Relaxed structures from a DFT study of these cases:
- C on O's site with added H near the interface of amorphous Al2O3 on amorphous InGaZnO4
- C on O's site near the interface of amorphous Al2O3 on amorphous InGaZnO4

They can include metastable forms and reference structures, such as a clean host or a free molecule. Learned potentials proposed many of the starting structures, and made any amorphous part.

A periodic cell (Al52CGa20HIn20O157Zn20, charge +1), relaxed in HSE06:
271
Lattice="11 0 0 0 11 0 0 0 25.6374" pbc="T T T"
O 0.26 9.846 0.22
Ga 8.29 3.684 0.27
O 7.55 9.435 0.256
In 2.532 3.882 0.495
O 5.663 7.151 0.641
Zn 6.86 0.191 0.707
Zn 3.511 0.528 0.653
Ga 5.758 5.265 0.988
O 8.935 5.293 0.994
In 9.395 9.047 1.047
In 10.923 6.076 1.059
In 3.549 7.471 1.103
O 1.388 7.652 1.122
O 5.88 3.139 1.186
O 3.887 5.253 1.427
O 3.045 2.176 1.643
O 9 2.62 1.604
Zn 10.921 2.794 1.583
O 3.364 9.796 1.584
O 0.333 0.87 1.666
Zn 1.478 9.609 1.808
O 0.809 4.416 2.135
O 9.715 7.487 2.446
O 5.891 0.281 2.459
Ga 5.925 2.116 2.664
O 8.794 10.391 2.66
O 6.382 5.437 2.789
Zn 8.481 5.799 2.861
Ga 10.383 0.181 3.078
O 4.246 7.659 3.084
Zn 4.444 4.697 3.31
Ga 2.902 2.015 3.447
In 4.329 9.854 3.445
Zn 8.927 2.837 3.523
O 0.501 9.667 3.525
O 1.069 6.609 3.8
O 4.646 2.755 3.89
Ga 10.795 7.92 3.892
O 7.199 2.115 4.008
O 9.645 4.605 4.015
Ga 0.624 4.782 4.006
In 6.033 7.114 4.115
O 2.957 0.347 4.151
O 10.148 1.471 4.299
O 1.687 3.072 4.309
In 7.432 10.908 4.406
Zn 2.86 7.074 4.478
O 6.035 9.268 4.551
O 3.404 5.269 4.743
O 7.969 6.708 4.824
Zn 1.694 10.144 5.107
O 3.131 8.859 5.206
Zn 0.348 2.274 5.542
Ga 5.757 2.49 5.582
O 10.496 7.983 5.665
O 8.802 10.189 5.849
O 0.652 4.761 5.945
In 8.481 4.84 5.917
O 6.314 0.774 6.039
O 5.274 6.89 6.01
H 8.205 2.2 6.097
O 6.406 4.148 6.079
In 2.658 4.009 6.174
In 8.524 8.147 6.356
O 4.156 2.471 6.625
In 4.744 8.761 6.556
Zn 0.129 6.442 6.683
C 8.77 2.845 6.764
O 0.97 10.486 6.866
O 10.024 2.214 7.036
O 1.564 2.36 7.072
Zn 5.448 5.418 7.194
Zn 2.871 0.902 7.31
In 9.924 0.007 7.419
O 9.162 6.28 7.402
O 6.854 8.87 7.504
O 1.559 7.297 7.671
O 4.183 10.487 7.674
O 3.696 4.735 7.94
Ga 1.045 8.992 8.025
In 6.322 10.984 7.998
Ga 4.271 2.935 8.485
O 4.343 7.964 8.6
O 10.249 9.046 8.579
O 8.303 0.343 8.733
In 7.929 2.618 8.691
In 0.351 2.931 8.716
Zn 2.933 6.489 8.709
O 5.904 1.978 8.79
O 6.065 5.788 9.105
O 3.051 1.736 9.229
Zn 9.357 5.727 9.279
In 6.423 7.891 9.296
O 10.88 0.971 9.404
O 2.045 9.709 9.406
Ga 3.871 9.558 9.457
O 9.549 3.83 9.581
O 1.57 4.076 9.908
O 5.664 9.962 9.92
Zn 1.682 0.463 10.024
O 8.213 7.268 10.213
Ga 9.899 8.159 10.186
O 4.564 3.513 10.367
Ga 4.882 5.311 10.443
O 10.841 6.607 10.396
O 3.35 6.434 10.626
In 9.298 0.364 10.676
Zn 5.856 1.976 10.759
O 7.862 1.983 10.768
Ga 2.756 3.035 10.955
O 9.734 9.491 11.441
O 2.022 1.475 11.591
In 1.154 5.403 11.593
O 3.504 9.326 11.647
In 9.194 3.239 11.712
Zn 7.53 6.533 12.047
Ga 4.284 7.498 11.989
O 5.486 5.939 12.062
Zn 5.304 10.267 12.054
O 5.937 8.418 12.241
O 5.269 1.152 12.317
O 0.001 3.731 12.319
O 2.823 4.256 12.356
O 10.046 1.119 12.547
O 8.089 4.752 12.481
Ga 0.878 1.313 12.967
Ga 9.832 8.968 13.238
Ga 2.365 9.166 13.207
Zn 4.295 4.777 13.425
O 8.35 7.82 13.379
O 0.59 8.324 13.384
O 3.224 7.414 13.455
O 0.644 5.667 13.654
Ga 5.987 1.942 13.784
O 1.555 10.787 13.778
O 7.83 2.239 13.864
O 5.854 3.773 13.948
Ga 6.726 8.53 13.949
Al 0.077 4.065 14.128
Al 7.7 4.119 14.092
O 6.433 10.305 14.176
O 0.843 2.459 14.349
Al 0.686 7.061 14.643
O 9.57 10.022 14.71
In 9.279 1.099 14.859
O 9.422 3.95 14.863
O 3.145 9.296 15.03
O 7.399 5.614 15.085
O 4.109 5.726 15.275
Al 3.64 7.564 15.299
O 5.707 7.649 15.309
O 5.346 1.467 15.47
Al 1.95 10.487 15.528
O 10.239 7.309 15.614
O 3.063 3.422 15.788
O 1.994 6.828 15.75
Al 6.232 10.962 15.781
Al 5.775 5.769 15.873
O 0.689 4.297 16.019
Al 8.679 6.522 15.978
Al 1.388 2.539 16.073
Al 2.453 5.085 16.059
Al 9.858 9.021 16.224
O 7.863 0.36 16.325
O 2.224 1.01 16.283
O 0.558 9.676 16.328
Al 4.582 2.8 16.427
O 8.177 8.244 16.358
O 10.488 1.93 16.482
Al 9.771 3.627 16.676
O 5.709 4.154 16.768
O 5.558 9.763 16.856
Al 6.523 8.222 16.988
O 8.924 5.222 17.197
O 8.048 2.896 17.265
O 3.932 7.697 17.291
O 6.595 6.398 17.434
Al 7.248 4.43 17.613
O 2.778 10.222 17.735
Al 7.888 1.248 17.837
O 2.508 5.235 17.832
O 4.266 1.992 17.946
Al 4.201 9.324 17.871
O 1.527 2.604 18.032
Al 1.055 9.629 18.027
Al 2.636 1.079 18.13
Al 2.71 6.901 18.324
O 10.139 9.132 18.385
O 10.327 3.561 18.481
Al 10.882 1.826 18.634
Al 1.153 4.331 18.634
O 1.36 7.997 18.562
O 6.468 0.592 18.665
O 0.851 0.22 18.803
O 9.318 0.877 18.788
O 6.748 8.511 18.754
O 0.126 5.784 18.88
Al 9.456 5.091 19.198
Al 7.205 6.8 19.191
Al 10.694 7.471 19.247
O 7.461 4.788 19.34
O 8.948 6.877 19.345
Al 5.094 1.551 19.479
Al 9.48 10.319 19.596
O 4.556 9.364 19.652
Al 6.376 9.998 19.802
O 3.323 0.923 19.894
O 3.452 6.752 19.931
O 1.887 4.247 20.326
O 0.458 1.92 20.425
O 5.946 6.409 20.395
O 5.971 2.831 20.462
O 8.004 10.191 20.487
Al 0.978 0.198 20.686
Al 4.839 7.786 20.746
Al 6.149 4.64 20.798
O 2.086 9.767 20.843
O 5.558 0.381 20.885
O 9.766 4.718 20.915
Al 3.757 10.506 20.935
Al 2.949 5.484 21.049
O 0.108 7.5 20.976
O 10.463 10.323 21.02
Al 1.306 3.002 21.456
O 6.194 8.816 21.464
O 4.363 4.58 21.662
Al 6.58 1.68 21.812
Al 0.042 5.794 21.776
Al 1.67 8.17 21.751
O 3.605 8.207 22.019
O 1.803 6.275 22.13
Al 7.603 9.629 22.114
O 8.252 2.332 22.223
O 7.197 4.841 22.297
Al 8.889 4.18 22.37
O 0.981 0.459 22.5
O 2.675 2.455 22.515
O 0.408 3.957 22.601
Al 10.612 10.207 22.823
O 3.862 10.927 22.75
Al 4.128 3.367 22.936
O 7.001 0.104 23.005
O 9.06 9.055 22.958
O 5.583 2.374 23.137
O 9.776 5.928 23.059
Al 2.448 0.834 23.284
O 0.779 8.844 23.259
O 5.04 6.431 23.638
Al 4.141 7.889 23.643
Al 6.587 5.741 23.692
Al 9.272 7.443 23.737
Al 5.351 10.817 23.718
Al 8.672 1.667 23.829
O 9.98 0.483 24.145
O 9.311 3.502 24.177
O 7.581 7.144 24.198
O 5.354 9.114 24.245
Al 0.099 3.871 24.293
O 4.051 3.456 24.712
O 2.831 7.995 24.785
O 2.123 0.482 24.937
Al 5.706 2.592 25.031
Al 1.04 8.355 24.993
O 7.491 1.917 25.146
O 6.67 4.565 25.069
O 5.189 0.764 25.236
O 1.027 5.074 25.171
O 10.272 7.625 25.192
Al 6.537 8.191 25.187
O 0.567 2.515 25.308
Al 0.41 0.679 25.455

A periodic cell (Al52CGa20HIn20O157Zn20, charge +7), relaxed in r2SCAN:
271
Lattice="11 0 0 0 11 0 0 0 25.6374" pbc="T T T"
In 2.31 4.009 0.344
O 7.554 9.402 0.334
Zn 6.807 0.15 0.648
Zn 3.438 0.306 0.648
O 5.674 6.991 0.731
O 0.174 10.775 0.801
In 9.533 9.512 0.942
O 5.774 2.994 1.037
Ga 5.674 5.099 1.048
O 1.39 7.813 1.091
In 3.554 7.398 1.166
O 3.752 5.133 1.404
O 8.775 3.083 1.585
In 10.809 6.428 1.591
Zn 10.639 3.156 1.739
Zn 1.468 9.651 1.736
O 3.422 9.692 1.716
O 3.307 1.982 1.839
O 8.836 5.812 1.999
O 0.84 4.61 2.166
O 5.859 0.204 2.337
Ga 5.147 1.897 2.303
O 9.774 8.206 2.616
O 8.978 10.812 2.581
O 0.51 1.774 2.785
Zn 8.05 4.296 2.933
O 6.145 5.048 2.882
Zn 8.08 7.285 2.946
O 4.092 7.364 3.202
Ga 2.211 2.029 3.338
Zn 3.925 4.673 3.288
Ga 10.478 0.424 3.408
O 6.628 8.493 3.522
In 4.591 9.44 3.471
O 0.73 9.939 3.606
O 0.885 6.831 3.654
In 7.398 10.504 3.903
O 7.653 1.667 3.981
O 5.003 2.642 4.026
Ga 0.856 4.948 4.1
Ga 10.869 8.317 4.071
H 5.726 3.258 4.244
O 2.347 3.679 4.182
O 2.95 0.745 4.441
In 5.866 6.585 4.435
Zn 2.723 6.98 4.631
O 10.335 4.15 4.717
O 7.624 3.668 4.87
C 7.545 2.364 5.015
O 4.201 5.443 5.046
O 8.018 6.505 5.001
O 5.541 10.706 4.977
Zn 1.948 10.213 5.133
O 10.272 0.918 5.172
O 3.264 8.799 5.234
Ga 4.56 1.181 5.28
Zn 10.856 2.61 5.843
O 1.565 5.714 5.834
O 10.527 8.519 5.85
O 8.038 9.857 5.86
In 8.965 4.911 6.135
O 7.258 1.891 6.169
In 2.996 4.2 6.284
O 4.027 2.22 6.644
O 5.836 7.171 6.568
In 8.081 7.859 6.646
In 9.935 10.499 6.627
Zn 0.458 6.951 6.85
O 1.207 10.756 6.871
O 1.434 2.914 7.018
In 4.181 8.379 7.094
Zn 2.359 1.243 7.335
O 9.827 3.315 7.422
In 6.732 10.754 7.39
O 9.647 6.48 7.48
O 4.661 10.407 7.496
O 2.019 7.881 7.726
Zn 5.923 5.567 7.773
O 7.624 4.657 7.897
O 8.693 0.498 8.04
O 4.27 4.431 7.981
In 8.025 2.574 8.206
Ga 1.22 9.481 8.185
O 7.348 8.91 8.338
Ga 4.558 2.564 8.505
O 6.166 1.654 8.578
O 10.433 9.385 8.665
In 0.453 3.413 8.857
O 3.343 1.203 9.066
Zn 8.985 5.504 9.154
O 4.358 8.424 9.237
Ga 4.146 10.367 9.333
O 0.129 1.456 9.595
O 5.685 5.995 9.659
O 2.234 9.915 9.652
O 2.069 4.408 9.752
Ga 4.028 5.056 9.837
Zn 2.417 7.791 9.751
In 6.381 7.957 9.896
In 9.532 0.208 9.95
Ga 10.116 8.145 10.084
Zn 1.756 0.719 10.194
O 8.557 7.114 10.245
O 4.639 3.31 10.311
O 10.192 4.362 10.305
O 8.168 1.845 10.39
O 0.62 7.181 10.404
O 5.576 10.555 10.517
Zn 6.251 1.404 10.602
O 3.249 6.455 10.9
O 9.817 9.61 11.264
In 1.324 5.406 11.448
Ga 3.59 2.71 11.72
In 9.235 3.044 11.704
O 2.263 1.459 11.838
Ga 4.181 7.596 12.03
Zn 8.243 6.479 12.066
O 6.011 7.826 12.05
O 3.45 9.334 12.082
O 5.057 1.594 12.326
Zn 4.982 10.547 12.408
O 2.922 4.206 12.492
O 8.271 4.682 12.47
O 10.178 1.468 12.715
Ga 9.856 9.136 13.043
Ga 0.994 1.358 13.139
O 8.402 7.972 13.244
O 0.565 8.269 13.309
O 0.356 5.483 13.396
Ga 2.164 9.273 13.366
O 3.585 6.984 13.589
O 7.719 2.329 13.728
Zn 4.07 5.039 13.734
Ga 5.88 2.294 13.804
Ga 6.663 8.386 13.787
O 5.831 4.126 13.94
O 6.158 10.179 13.969
O 1.397 10.818 14.014
Al 7.75 4.204 14.088
O 1.038 2.729 14.29
Al 0.052 4.138 14.483
Al 0.577 6.913 14.471
O 9.565 10.101 14.542
In 9.223 1.199 14.798
O 9.384 3.834 14.92
O 2.99 9.149 15.046
O 7.508 5.694 15.053
O 5.764 7.632 15.278
O 5.276 1.519 15.371
Al 3.631 7.475 15.381
O 1.919 6.659 15.534
O 10.182 7.225 15.486
Al 6.115 10.949 15.605
O 4.142 5.71 15.658
Al 1.925 10.404 15.781
O 3.044 3.431 15.878
Al 5.88 5.724 15.893
Al 9.838 8.999 15.941
Al 1.379 2.527 16.132
Al 8.659 6.518 16.148
O 7.753 0.34 16.171
O 0.642 4.324 16.173
Al 2.466 5.078 16.208
O 2.218 1.016 16.315
O 10.521 1.921 16.376
O 8.239 8.305 16.381
O 0.415 9.652 16.432
Al 4.569 2.791 16.483
Al 9.72 3.515 16.811
O 5.806 4.076 16.77
O 5.489 9.778 16.768
Al 6.553 8.284 16.945
O 8.069 2.754 17.295
O 8.908 5.123 17.251
O 3.861 7.704 17.301
O 6.701 6.434 17.401
Al 7.286 4.274 17.698
O 2.677 10.148 17.655
Al 7.875 1.083 17.794
O 4.243 1.922 17.945
O 2.446 5.248 17.946
Al 4.17 9.331 17.869
O 1.476 2.573 18.109
Al 2.583 1.039 18.179
Al 0.907 9.556 18.156
Al 2.716 6.906 18.412
O 10.263 3.469 18.61
O 1.329 7.92 18.599
O 6.457 0.5 18.682
Al 1.098 4.308 18.715
O 6.753 8.544 18.722
O 10.182 9.07 18.697
O 9.317 0.776 18.784
Al 10.872 1.772 18.828
O 0.874 0.196 18.917
O 0.046 5.711 19.016
Al 7.196 6.836 19.172
O 7.475 4.679 19.397
Al 9.401 5.028 19.37
Al 10.67 7.424 19.369
Al 5.066 1.472 19.456
O 8.909 6.817 19.463
O 4.546 9.325 19.657
Al 9.47 10.282 19.737
Al 6.38 9.965 19.828
O 3.341 0.821 19.893
O 3.445 6.751 19.994
O 5.939 6.377 20.336
O 5.909 2.799 20.4
O 1.828 4.231 20.39
O 0.417 1.87 20.602
O 7.981 10.146 20.581
Al 0.97 0.146 20.819
Al 6.105 4.622 20.762
Al 4.834 7.731 20.773
O 5.564 0.329 20.94
O 2.065 9.703 20.916
Al 3.744 10.413 20.966
O 9.726 4.659 21.131
Al 2.942 5.447 21.054
O 0.141 7.435 21.08
O 10.443 10.324 21.171
O 6.184 8.725 21.504
Al 1.29 3.011 21.555
O 4.357 4.534 21.586
Al 6.432 1.708 21.726
Al 1.728 8.096 21.825
Al 0.108 5.755 21.867
O 3.65 8.184 22.082
Al 7.633 9.432 22.14
O 8.147 2.078 22.229
O 1.892 6.244 22.217
Al 8.722 3.817 22.32
O 7.168 4.694 22.273
O 2.717 2.373 22.431
O 1.032 0.32 22.682
O 0.566 4.024 22.756
O 3.881 10.817 22.791
Al 4.081 3.391 22.894
Al 10.695 10.023 22.916
O 9.105 8.968 23.019
O 5.529 2.36 23.125
O 7.042 10.844 23.177
Al 2.544 0.826 23.298
O 10.182 6.058 23.384
O 0.848 8.643 23.418
O 5.112 6.229 23.532
Al 8.344 1.028 23.679
Al 6.678 5.643 23.692
Al 4.208 7.657 23.651
Al 5.327 10.562 23.759
Al 9.328 7.462 23.928
O 9.937 0.385 24.136
O 9.194 3.748 24.101
Al 10.855 4.466 24.271
O 7.635 7.051 24.274
O 5.339 8.907 24.363
O 3.91 3.43 24.675
O 2.927 7.512 24.801
Al 1.128 7.517 24.884
O 2.144 0.836 24.984
Al 5.489 2.447 24.96
O 7.447 1.717 25.061
O 6.698 4.543 25.12
O 5.086 0.639 25.189
Al 0.38 1.025 25.174
O 0.89 5.58 25.262
Al 6.588 8.067 25.33
O 0.417 2.876 25.436
O 10.233 7.83 25.41
Ga 8.116 3.405 25.595

A periodic cell (Al52CGa20HIn20O157Zn20, charge +7), relaxed in r2SCAN:
271
Lattice="11 0 0 0 11 0 0 0 25.6374" pbc="T T T"
O 7.541 9.403 0.304
In 2.362 3.98 0.439
Zn 3.451 0.319 0.649
Zn 6.809 0.154 0.659
O 5.676 6.984 0.693
In 9.504 9.481 0.91
O 5.795 2.988 1.028
Ga 5.685 5.101 1.043
O 0.132 10.869 1.022
O 1.409 7.804 1.076
In 3.582 7.349 1.187
O 3.8 5.105 1.495
O 8.778 3.083 1.603
In 10.838 6.433 1.6
Zn 1.523 9.597 1.743
O 3.444 9.709 1.712
O 3.265 2.02 1.771
Zn 10.632 3.229 1.782
O 8.887 5.817 2.023
O 0.882 4.63 2.179
O 5.864 0.215 2.342
Ga 5.144 1.922 2.319
O 8.925 10.836 2.526
O 9.79 8.238 2.616
O 0.512 1.885 2.89
Zn 8.035 4.307 2.938
O 6.21 5.14 2.855
Ga 10.594 0.351 3.034
Zn 8.104 7.284 2.969
O 4.123 7.431 3.204
Ga 2.265 2.061 3.344
Zn 4.221 4.449 3.415
O 6.645 8.517 3.516
In 4.585 9.489 3.495
O 0.754 9.944 3.6
O 0.909 6.852 3.657
In 7.372 10.523 3.879
O 5.004 2.654 3.959
O 7.803 1.69 4.124
Ga 0.902 4.961 4.106
Ga 10.881 8.323 4.076
O 2.362 3.685 4.224
O 2.956 0.734 4.425
In 5.867 6.629 4.431
Zn 2.764 6.964 4.608
O 10.346 4.183 4.7
H 9.278 1.284 4.786
O 7.606 3.747 4.875
O 10.174 0.951 5.045
O 8.03 6.551 5.008
O 5.551 10.766 5.012
C 7.455 2.479 5.062
O 4.199 5.508 5.069
Zn 1.978 10.223 5.138
Ga 4.604 1.323 5.176
O 3.26 8.798 5.247
Zn 10.921 2.682 5.815
O 10.544 8.546 5.847
O 8.04 9.886 5.832
O 1.559 5.716 5.853
In 8.972 4.946 6.128
O 7.02 2.041 6.184
In 3.01 4.212 6.286
O 4.011 2.221 6.64
O 5.845 7.199 6.581
In 9.915 10.483 6.622
In 8.046 7.885 6.661
O 1.131 10.799 6.834
Zn 0.457 6.958 6.852
O 1.433 2.902 7.019
In 4.161 8.375 7.108
Zn 2.394 1.228 7.298
In 6.664 10.797 7.316
O 9.8 3.296 7.368
O 9.638 6.511 7.483
O 4.61 10.399 7.514
O 1.992 7.915 7.726
Zn 5.918 5.579 7.77
O 7.626 4.681 7.901
O 8.665 0.541 7.967
O 4.269 4.443 7.986
In 7.987 2.601 8.203
Ga 1.197 9.517 8.166
O 7.321 8.976 8.329
Ga 4.543 2.569 8.499
O 6.143 1.647 8.597
O 10.405 9.409 8.654
In 0.425 3.412 8.838
O 3.322 1.212 9.066
Zn 8.968 5.528 9.156
O 4.324 8.425 9.254
Ga 4.121 10.371 9.346
O 0.087 1.465 9.593
O 2.198 9.936 9.641
O 2.042 4.404 9.741
O 5.676 6.021 9.655
Ga 4.024 5.068 9.835
Zn 2.386 7.81 9.755
In 9.491 0.203 9.899
In 6.361 7.998 9.888
Ga 10.099 8.158 10.082
Zn 1.726 0.749 10.18
O 8.531 7.14 10.235
O 4.623 3.321 10.307
O 10.157 4.356 10.276
O 8.152 1.837 10.377
O 0.596 7.185 10.398
O 5.557 10.536 10.528
Zn 6.237 1.384 10.605
O 3.227 6.456 10.893
O 9.8 9.626 11.252
In 1.317 5.403 11.441
Ga 3.579 2.71 11.714
In 9.224 3.036 11.691
O 2.253 1.458 11.832
Ga 4.171 7.591 12.021
O 6.003 7.821 12.047
Zn 8.204 6.481 12.051
O 3.433 9.327 12.074
O 5.046 1.592 12.324
Zn 4.962 10.543 12.419
O 2.914 4.207 12.488
O 8.266 4.682 12.461
O 10.174 1.482 12.726
Ga 9.843 9.138 13.031
Ga 0.99 1.355 13.14
O 8.391 7.971 13.235
O 0.554 8.265 13.3
O 0.351 5.474 13.388
Ga 2.153 9.268 13.364
O 3.589 6.979 13.585
O 7.71 2.325 13.721
Zn 4.066 5.035 13.73
Ga 5.872 2.291 13.803
Ga 6.653 8.382 13.786
O 5.826 4.124 13.938
O 6.145 10.174 13.97
O 1.395 10.815 14.015
Al 7.749 4.199 14.081
O 1.047 2.724 14.292
Al 0.053 4.127 14.478
Al 0.572 6.906 14.461
O 9.562 10.099 14.536
In 9.218 1.201 14.797
O 9.384 3.821 14.914
O 7.507 5.686 15.049
O 2.985 9.14 15.042
O 5.763 7.624 15.279
O 5.272 1.514 15.371
Al 3.627 7.467 15.379
O 1.915 6.65 15.524
O 10.178 7.218 15.476
Al 6.11 10.943 15.608
O 4.139 5.704 15.658
Al 1.924 10.398 15.782
O 3.044 3.424 15.885
Al 5.879 5.715 15.89
Al 9.837 8.992 15.931
Al 1.382 2.519 16.134
Al 8.659 6.51 16.144
O 7.749 0.336 16.169
O 0.638 4.316 16.171
Al 2.462 5.071 16.208
O 2.223 1.008 16.318
O 10.524 1.913 16.378
O 8.24 8.298 16.379
O 0.414 9.642 16.43
Al 4.569 2.785 16.489
Al 9.725 3.511 16.811
O 5.808 4.069 16.77
O 5.49 9.769 16.771
Al 6.555 8.274 16.946
O 8.913 5.117 17.246
O 8.072 2.747 17.295
O 3.86 7.693 17.302
O 6.705 6.423 17.4
Al 7.292 4.269 17.695
O 2.678 10.136 17.655
Al 7.875 1.075 17.794
O 2.444 5.238 17.948
Al 4.171 9.319 17.872
O 4.25 1.916 17.954
O 1.478 2.563 18.111
Al 2.588 1.03 18.181
Al 0.908 9.541 18.154
Al 2.72 6.893 18.419
O 10.265 3.46 18.613
O 1.333 7.907 18.605
O 6.46 0.486 18.687
Al 1.102 4.294 18.724
O 6.756 8.529 18.724
O 10.185 9.055 18.699
O 9.318 0.763 18.78
Al 10.873 1.762 18.823
O 0.875 0.184 18.912
O 0.051 5.698 19.028
Al 7.2 6.82 19.174
O 7.483 4.666 19.397
Al 9.406 5.013 19.383
Al 10.674 7.411 19.377
Al 5.074 1.459 19.466
O 8.913 6.804 19.474
O 4.549 9.311 19.661
Al 9.47 10.269 19.732
Al 6.382 9.95 19.831
O 3.346 0.808 19.897
O 3.45 6.732 20.001
O 5.944 6.356 20.341
O 5.934 2.776 20.41
O 1.832 4.213 20.4
O 0.418 1.858 20.597
O 7.983 10.14 20.581
Al 0.969 0.131 20.808
Al 6.119 4.6 20.77
Al 4.843 7.713 20.778
O 2.066 9.688 20.911
O 5.569 0.312 20.951
Al 3.744 10.399 20.971
O 9.737 4.644 21.144
Al 2.954 5.424 21.062
O 0.151 7.417 21.088
O 10.443 10.303 21.167
O 6.196 8.708 21.501
Al 1.292 2.988 21.564
O 4.364 4.501 21.591
Al 6.455 1.685 21.739
Al 1.743 8.078 21.818
Al 0.122 5.735 21.877
O 3.655 8.177 22.081
Al 7.642 9.42 22.139
O 1.905 6.226 22.225
O 8.175 2.052 22.256
Al 8.746 3.795 22.34
O 7.189 4.669 22.277
O 2.71 2.346 22.456
O 1.019 0.307 22.661
O 0.571 4.002 22.768
O 3.872 10.807 22.797
Al 4.081 3.363 22.903
Al 10.719 9.999 22.91
O 9.121 8.964 23.019
O 5.541 2.343 23.131
O 7.054 10.833 23.18
Al 2.519 0.792 23.312
O 10.212 6.049 23.402
O 0.873 8.625 23.421
O 5.138 6.23 23.493
Al 4.218 7.644 23.648
Al 8.367 0.998 23.705
Al 6.696 5.633 23.684
Al 5.329 10.56 23.753
Al 9.345 7.453 23.922
O 9.22 3.735 24.123
O 9.96 0.337 24.219
Al 10.888 4.445 24.297
O 7.651 7.047 24.26
O 5.341 8.904 24.343
O 3.914 3.413 24.685
O 2.956 7.473 24.812
Al 1.159 7.476 24.87
O 2.087 0.721 24.996
Al 5.492 2.439 24.964
O 7.468 1.699 25.074
O 6.718 4.545 25.118
O 5.088 0.634 25.185
Al 0.364 1.035 25.259
O 0.914 5.566 25.283
Al 6.586 8.061 25.303
O 10.248 7.843 25.404
O 0.434 2.865 25.485
Ga 8.12 3.394 25.606
